With DFT (r2SCAN), we obtain for MgAu$_{2}$Ga [P6$_{3}$/mmc, no. 194] a magnitude of C$_{Q}$(Au) of 137 MHz and a highest ν$_{NQR}$(Au) of 68.7 MHz.
With DFT (r2SCAN), we obtain for BaIrInSn [R3m] a magnitude of C$_{Q}$(Ir) of 387 MHz and a highest ν$_{NQR}$(Ir) of 194 MHz.
With DFT (r2SCAN), we obtain for Ba2AuZn3Ge4 [P-4m2] a magnitude of C$_{Q}$(Au) of 59.5 MHz and a highest ν$_{NQR}$(Au) of 29.8 MHz.
With DFT (r2SCAN), we obtain for BaIr2In3 [Cmcm] a magnitude of C$_{Q}$(Ir) of 362 MHz and a highest ν$_{NQR}$(Ir) of 181 MHz.
Calculations on Zr$_{2}$AuGe$_{2}$ [P4/mbm, no. 127] with DFT (r2SCAN) yield a magnitude of C$_{Q}$(Au) of 110 MHz and a highest ν$_{NQR}$(Au) of 54.8 MHz.
Calculations on ZrAuGe [Pnma, no. 62] with DFT (r2SCAN) yield a magnitude of C$_{Q}$(Au) of 120 MHz and a highest ν$_{NQR}$(Au) of 62.3 MHz.
Calculations on BiIrS [Pca21] with DFT (r2SCAN) yield a magnitude of C$_{Q}$(Ir) of 142 MHz and a highest ν$_{NQR}$(Ir) of 75.3 MHz.
With DFT (r2SCAN), we obtain for LiBa$_{2}$OsN$_{4}$ [P2$_{1}$/m, no. 11] a magnitude of C$_{Q}$(Os) of 87.6 MHz and a highest ν$_{NQR}$(Os) of 44.0 MHz.
Calculations on Sc$_{8}$Cu$_{2}$Ga [C2/m, no. 12] with DFT (r2SCAN) yield a magnitude of C$_{Q}$(Ga) of 8.71 MHz and a highest ν$_{NQR}$(Ga) of 4.86 MHz.
Calculations on SrIrO$_{3}$ [R-3c, no. 167] with DFT (r2SCAN) yield a magnitude of C$_{Q}$(Ir) of 137 MHz and a highest ν$_{NQR}$(Ir) of 68.3 MHz.
Calculations on ZrCuAuAl [P-6m2] with DFT (r2SCAN) yield a magnitude of C$_{Q}$(Au) of 20.7 MHz and a highest ν$_{NQR}$(Au) of 10.4 MHz.
With r2SCAN+U, we obtain for HgNiCoF$_{6}$ [P-31c, no. 163] a magnitude of C$_{Q}$(Ni) of 0.750 MHz and a highest ν$_{NQR}$(Ni) of 0.375 MHz.
Calculations on NiPd$_{2}$Pt$_{6}$ [C2/m, no. 12] with DFT (r2SCAN) yield a magnitude of C$_{Q}$(Pd) of 18.6 MHz and a highest ν$_{NQR}$(Pd) of 5.10 MHz.
Calculations on KHgNbBr$_{6}$ [P-31c, no. 163] with r2SCAN+rVV10 yield a magnitude of C$_{Q}$(Hg) of 25.9 MHz and a highest ν$_{NQR}$(Hg) of 12.9 MHz.
With r2SCAN+rVV10, we obtain for Cs$_{2}$AuICl$_{6}$ [I4/mmm, no. 139] a magnitude of C$_{Q}$(Au) of 387 MHz and a highest ν$_{NQR}$(Au) of 194 MHz.
With r2SCAN+rVV10, we obtain for La3SbN [Cmmm] a magnitude of C$_{Q}$(N) of 0.527 MHz and a highest ν$_{NQR}$(N) of 0.416 MHz.
Calculations on Sc2Ir2O7 [Fd-3m] with DFT (r2SCAN) yield a magnitude of C$_{Q}$(Ir) of 128 MHz and a highest ν$_{NQR}$(Ir) of 64.2 MHz.
Calculations on Ag2PbIrCl8 [P2/m] with r2SCAN+rVV10 yield a magnitude of C$_{Q}$(Ir) of 78.0 MHz and a highest ν$_{NQR}$(Ir) of 39.2 MHz.
With DFT (r2SCAN), we obtain for LiOsO$_{2}$F$_{2}$ [P2$_{1}$/c, no. 14] a magnitude of C$_{Q}$(Os) of 448 MHz and a highest ν$_{NQR}$(Os) of 225 MHz.
With DFT (r2SCAN), we obtain for InIrSe$_{3}$ [C2/m, no. 12] a magnitude of C$_{Q}$(Ir) of 109 MHz and a highest ν$_{NQR}$(Ir) of 57.8 MHz.
With DFT (r2SCAN), we obtain for NiAu$_{4}$Zn$_{2}$ [I4/mmm, no. 139] a magnitude of C$_{Q}$(Au) of 280 MHz and a highest ν$_{NQR}$(Au) of 159 MHz.
Calculations on Sr$_{2}$IrTaO$_{6}$ [C2/m, no. 12] with DFT (r2SCAN) yield a magnitude of C$_{Q}$(Ir) of 13.2 MHz, a highest ν$_{NQR}$(Ir) of 6.63 MHz, a tantalum electric field gradient (V$_{zz}$) of 1.75 ×10²¹ V/m², a magnitude of C$_{Q}$(Ta) of 134 MHz and a highest ν$_{NQR}$(Ta) of 28.6 MHz.
With DFT (r2SCAN), we obtain for Ba3LaIr2O9 [C2/c] a magnitude of C$_{Q}$(Ir) of 615 MHz and a highest ν$_{NQR}$(Ir) of 308 MHz.
With r2SCAN+rVV10, we obtain for Rb$_{3}$K$_{2}$AuSb$_{2}$ [R-3m, no. 166] a magnitude of C$_{Q}$(Au) of 688 MHz and a highest ν$_{NQR}$(Au) of 344 MHz.
With DFT (r2SCAN), we obtain for CaIr$_{2}$GeSi [I4mm, no. 107] a magnitude of C$_{Q}$(Ir) of 107 MHz and a highest ν$_{NQR}$(Ir) of 57.8 MHz.
Calculations on Ca$_{7}$In$_{2}$Ga [C2/c, no. 15] with DFT (r2SCAN) yield a magnitude of C$_{Q}$(Ga) of 14.7 MHz and a highest ν$_{NQR}$(Ga) of 7.33 MHz.
Calculations on BaIrO3 [P63/mmc] with DFT (r2SCAN) yield a magnitude of C$_{Q}$(Ir) of 509 MHz and a highest ν$_{NQR}$(Ir) of 254 MHz.
Calculations on Cs4Au2Te [I-42d] with DFT (r2SCAN) yield a magnitude of C$_{Q}$(Au) of 23.6 MHz and a highest ν$_{NQR}$(Au) of 13.2 MHz.
With DFT (r2SCAN), we obtain for monoclinic IrRb2Cl2F4 [C2/m] a magnitude of C$_{Q}$(Ir) of 819 MHz and a highest ν$_{NQR}$(Ir) of 410 MHz.
Calculations on ordered Ba$_{0.5}$Sr$_{0.5}$Hg$_{2}$ [P6/mmm, no. 191] with DFT (r2SCAN) yield a magnitude of C$_{Q}$(Hg) of 320 MHz and a highest ν$_{NQR}$(Hg) of 160 MHz.
Calculations on Sr3NiAu [C2/m] with DFT (r2SCAN) yield a magnitude of C$_{Q}$(Au) of 76.1 MHz and a highest ν$_{NQR}$(Au) of 38.5 MHz.
Calculations on La$_{6}$RuRh$_{2}$Ir [R3, no. 146] with DFT (r2SCAN) yield a magnitude of C$_{Q}$(Ir) of 284 MHz and a highest ν$_{NQR}$(Ir) of 142 MHz.